Computed values

formula; space group; case; method; remark; result
clean W(110) surface; -; full inhibitor layer of methanesulfonic acid (bound by MeSO3H → CH3SO3* + ½ H2), in-plane cell area 1.48 nm², areal density of 6.1 molecules/nm²; optB88-vdW//r2SCAN+rVV10; r2SCAN+rVV10 missed its lab check on layers' densities and losses; "average reaction energy per molecule -2.24 eV; reaction energy of putting back the most weakly held molecule -0.93 eV"
gas-phase dissociation TiCpCl⁺ → TiCl + Cp⁺; -; -; ωB97M-V//ωB97X-D3(BJ); "not checked against measurements; unsure, as CCSD(T) disagrees"; dissociation energy at 0 K 6.11 eV
ordered In₀.₇₅Al₀.₂₅As; P4̄3m; Ge on the As site, atomically ordered alloy; r2SCAN+rVV10 with HSE06 band edges; this method missed its lab check; "highest stable charge state 0.00 e; lowest charge state that is stable -1 e"
α-Al2O3; R-3c; C on Al's site next to a vacancy of O, charge +3, C1 symmetry; PBEsol at r2SCAN's lattice; -; ⟨d(C–O)⟩ over 3 O neighbors of the defect C 1.296 Å
surface decomposition of CH₃C(CH₂)CH₃* to CH₃C(CH₂)CH₂* + H* on the Si termination of tetragonal-phase MoSi₂(112); -; -; r2SCAN+rVV10//rev-vdW-DF2; not checked against measurements; reaction energy for separately adsorbed reactants and products -0.24 eV
clean monoclinic ZrO₂(1̄11) substrate after W(CO)₆ adsorption; -; molecularly adsorbed at 0.75 per nm²; r2SCAN+rVV10; not checked against measurements; adsorption energy, negative when adsorption is favourable -1.47 eV
tetragonal (P42/nmc) ZrO2 with Y on 6.25% of the cation sites, Si on 3.12% of the cation sites and compensating vacancies on 1.56% of the O sites; -; stress-free, one quasi-random Zr29Y2SiO63 cell; HSE06 hybrid DFT; "not checked against measurements; the tetragonal cell is distorted, and is tetragonal only on average"; "short lattice constant of the pseudocubic cell 5.089 Å; length of the middle pseudocubic axis 5.107 Å; longest cell edge in the pseudocubic setting 5.202 Å"
amorphous mixed oxide of indium, gallium and zinc in the atomic proportions 4:2:3; -; In atom (bonded to 5 O at 2.10 to 2.41 Å), defect-free quenched configuration #2; HSE06 on r2SCAN geometries; "such values missed their lab check, which had only other elements; a learned potential made the glass; the sign means little, as η is near 1"; ¹¹⁵In NMR quadrupolar coupling parameter C_Q 272 MHz
β-silicon nitride; -; O–B complex (O_N–B_Si), charge -1, spin 1/2, on the N site with 3 Si at a mean 1.74 Å, about C1 symmetry, nucleus: Si with 4 N at 1.71 to 1.80 Å and 1 B at 2.27 Å, 2.27 Å from the atom with the most spin; r2SCAN on HSE06 geometries; this charge is never the stable one; net unpaired spin inside the atomic Voronoi polyhedron 0.109 electrons
P_Mo substitutional defect at the coincidence-site interface of tetragonal-phase MoSi₂(110) and Ta-terminated WC-structured TaN(0001); -; one solute per 0.71 nm² of interface, lattice-matched at 4:9 surface cells with a 0.1° twist, mismatch strain of 2.8% and 2.5% taken up by TaN; DFT (PBEsol); "the same calculation in r2SCAN missed its lab check; an idealized interface, with no sites tried inside the TaN; the conductor would break within itself first"; Rice-Wang change in work of separation per solute atom, solute on the TaN fracture surface (negative if embrittling) -2.83 eV
wz-AlN:Mg,Ta with 25% Mg and 12.5% Ta as percentages of all cation sites; -; (0001) epitaxial film, 0% biaxial strain, alloy modeled by one Al₃₀Mg₁₂Ta₆N₄₈ SQS; r2SCAN+rVV10; not checked against measurements; c-axis longitudinal acoustic velocity with piezoelectric stiffening 7.94 km s⁻¹
OH-terminated 4H-SiC(0001) (one OH per surface Si atom); -; etch step (*C)3Si(OH) + HCl(g) → (*C)3SiCl + H2O(g) (HCl replacing OH), 0.98 nm² surface cell; HSE06-D3(BJ)//r2SCAN+rVV10 with a ωB97M-V cluster correction; "not checked against measurements; on the hexagonally stacked one of this polytype's two terraces"; "reactant adsorption energy (negative if bound) -0.27 eV; ΔE (separated reactants → separated products) 0.38 eV; energy of reaction from infinitely separated reactants to surface-bound products prior to desorption -0.06 eV; energy required to desorb the volatile reaction product 0.44 eV"
gas-phase addition pathway from CrO₂Cl₂ + HCl to CrO(OH)Cl₃; -; -; ωB97X-D3(BJ); -; "Cr Hirshfeld charge (first reactant) 0.70 e; reacting H-Cl bond distance in reactant 2 1.28 Å; H-Cl Mayer BO (reacting bond, reactant 2) 0.99"
Σ5 (310)[001] symmetric tilt grain boundary in fluorite CoSi2; -; -; r2SCAN meta-GGA; a lower structure may exist; "closest Co-Co approach 2.49 Å; min. Co-Si interatomic distance, d_min 2.18 Å; closest Si-Si approach 2.38 Å"
Cu_3 cluster on monolayer WS₂; -; non-reacted adsorption configuration; DFT (PBEsol); the same calculation in r2SCAN+rVV10 missed its lab check; energy of the heaped or upright form less the flat-lying form -0.26 eV
Ir(C2H4)2(acac) adsorbed on Ir(211) precovered with 4.4 Al per nm²; -; 1.82 nm² cell, acac: acetylacetonate; rev-vdW-DF2; an adsorbed state may be short-lived; "d_max(C-C) within the adsorbate 1.51 Å; longest Ir–O bond in the adsorbed species 2.16 Å; longest C–O bond in the adsorbed species 1.44 Å"
gas-phase reaction Zn(NEt2)2 → Zn(NHEt)(NEt2) + C2H4; -; -; CCSD(T)//PBE0-D3(BJ); not checked against measurements; reaction enthalpy change, ΔH_rxn (298 K) 82.7 kJ mol⁻¹
gaseous In(CF3)3; -; name: tris(trifluoromethyl)indium; binary-encounter-Bethe (BEB) theory on Hartree-Fock orbitals with an ωB97M-V threshold; not checked against measurements; "total EI cross section (12 eV) 0.109 Å²; total EI cross section (15 eV) 0.513 Å²; total EI cross section (20 eV) 1.51 Å²; total EI cross section (30 eV) 5.62 Å²; total EI cross section (50 eV) 11.3 Å²; total EI cross section (70 eV) 13.9 Å²"
NH₂ on Ni-terminated delta-Ni₂Si(100), cell setting b < a < c; -; surface cell area 1.05 nm²; rev-vdW-DF2; "not checked against measurements; the surface itself rearranges"; "E_form per adsorbate (mean, 11.5 nm⁻², reference states NH₃(g), H₂(g)) -0.11 eV; E_form per adsorbate (mean, 14.3 nm⁻², reference states NH₃(g), H₂(g)) 0.17 eV"
reaction MeCpH* → (MeCp)* + H* on Si-terminated PtSi(011) (axes b < a < c); -; MeCpH: 1-methylcyclopentadiene; rev-vdW-DF2; not checked against measurements; reaction energy for separately adsorbed reactants and products 0.16 eV
H₂O* on Co/Si-terminated CoSi(100); -; -; rev-vdW-DF2; this method missed its lab check on binding energies; "adsorption free energy in the harmonic approximation at 200 °C and 10 Pa 0.45 eV; adsorption free energy in the harmonic approximation at 300 °C and 10 Pa 0.66 eV; adsorption free energy in the harmonic approximation at 400 °C and 10 Pa 0.88 eV"
amorphous mixed oxide of indium, gallium and zinc in the atomic proportions 3:2:1; -; "In atom (neighbours O at 2.06, 2.10, 2.12, 2.18, 2.28 and 2.43 Å; nearest metal Ga at 3.15 Å; 4.6 Å from the defect) at an O vacancy (charge +1; the missing O was bonded to 1 In and 2 Ga; nearest metals In at 2.1 Å, Ga at 2.2 Å, Ga at 2.4 Å, Ga at 3.2 Å and In at 3.8 Å)"; r2SCAN meta-GGA; "a learned potential made the glass; this form is never the stable one in HSE06"; "atomic s spin population ρs in the PAW sphere 0.002 electrons; p spin population ρp inside the atom's PAW sphere 0.001 electrons; d-orbital spin population in the atom's PAW sphere 0.000 electrons"
amorphous mixed oxide of indium, gallium and zinc in the atomic proportions 2:3:1; -; "Ga atom (bonded to 4 O; 2.54 Å from the defect) at interstitial H (charge -1; as a hydroxyl; nearest metals Ga at 2.5 Å, Ga at 2.6 Å, Ga at 2.6 Å, In at 2.9 Å and In at 2.9 Å)"; r2SCAN meta-GGA; "not checked against measurements; a learned potential made the glass; it may ionize in a larger cell; metals trap two of the electrons, and in HSE06 such forms are almost never as stable as charge +1; without the cell's charged background, about 0.2 eV higher per unit of positive charge; with the core hole its sign may differ"; "initial-state ΔBE(Ga 1s) vs. the Ga mean in the defect-free film 0.48 eV; defect-induced initial-state shift in the Ga 1s binding energy of the same atom -0.01 eV"
amorphous InGaZnO4 (cooled at 270 K/ps); -; "In atom (neighbours O at 1.98, 2.06, 2.10 and 2.12 Å; nearest metal Ga at 2.95 Å; 2.35 Å from the defect) at an O vacancy (charge +2; the missing O was bonded to 1 In, 1 Ga and 1 Zn; nearest metals Zn at 2.0 Å, In at 2.3 Å, Ga at 2.5 Å, Zn at 3.1 Å and In at 3.3 Å)"; r2SCAN ΔSCF; "not checked against measurements; a learned potential made the glass; without the cell's charged background, about 0.2 eV higher per unit of positive charge"; In 3d binding energy relative to the average for indium in the defect-free film 0.68 eV
polar orthorhombic (Pca21) Hf0.5Zr0.5O2 with Sc on 6.25% of the cation sites, compensating vacancies on 1.56% of the O sites and uncompensated vacancies on 3.12% of the O sites; -; stress-free, one quasi-random Hf15Zr15Sc2O61 cell; r2SCAN+rVV10; -; "mean qB(Sc) 2.11 e; mean qB(Hf) 2.66 e; mean qB(Zr) 2.59 e; mean qB(O) -1.36 e"
the gas-phase dissociation SiCl3(NHtBu)⁺ → SiCl2(NHtBu) + Cl⁺; -; -; ωB97M-V//ωB97X-D3(BJ); not checked against measurements; dissociation energy at 0 K 8.95 eV
OsTa₂B₂; P4/mnc; r2SCAN-optimized geometry; r2SCAN + SOC + Boltzmann transport with a constant relaxation time; "the same calculation in r2SCAN missed its lab check on Hall coefficients for a constant mean free path; the mean Hall coefficient's sign depends on the scattering that is assumed"; "ordinary RH at 295 K (H ∥ a, low-field limit, negative if electron-like) 3.17 ×10⁻¹⁰ m³/C; RH (ordinary, B → 0, B ∥ c, T = 295 K, negative if electron-like) -14.6 ×10⁻¹⁰ m³/C; direction-averaged ordinary low-field Hall coefficient RH at 295 K (negative for electrons) -2.74 ×10⁻¹⁰ m³/C"
an O vacancy in amorphous In-Ga oxide (In:Ga = 1:1); -; 180-atom sample no. 2; HISS; "a learned potential made the glass; not checked against measurements; corrected for the glass's own relaxation"; migration energy for long-range transport measured from the global-minimum site, charge state +2 1.41 eV
HF on an isolated monolayer of WSe₂; -; molecularly adsorbed at 0.66 per nm²; r2SCAN+rVV10; -; "net charge of the adsorbed species by Bader partitioning -0.04 e; adsorbate-induced shift of the vacuum level 0.35 eV"
clean surface of HfO₂ in the amorphous phase; -; "surface O atom (bonded to 3 Hf; 2.7 Å below the surface's top heavy atom; one of 11 alike)"; PBEsol ΔSCF on r2SCAN+rVV10 geometries; "its lab check passed, but had no case like this; one small patch, and a learned potential made the glass"; "oxygen 1s ionisation energy referred to the vacuum level and calibrated against one measured line 535.76 eV; O 1s binding energy shift relative to the substrate peak -0.01 eV"
clean (110) surface of RuAl; -; "surface Ru atom (bonded to 6 Al and 4 Ru, and to O and C of the adsorbate; 0.1 Å above the adsorbate-free surface's top heavy atom; one of 2 alike) beside reacted Mo(CO)6 (split into C5MoO5 (on Al and Ru) and CO (on Al and Ru)), adsorbed at a surface density of 1.00 × 10¹⁴ per cm²"; RPBE ΔSCF on r2SCAN+rVV10 geometries; "its lab check passed, but had no case like this; other products may be lower"; Ru 3d5/2 binding energy shift relative to the substrate peak 0.21 eV
surface-bound MoOCl₃ on silicon-terminated Mo₃Si(110); -; -; rev-vdW-DF2; -; "longest Mo–Cl bond in the adsorbed species 2.57 Å; r(Mo–O) within the adsorbate 2.16 Å"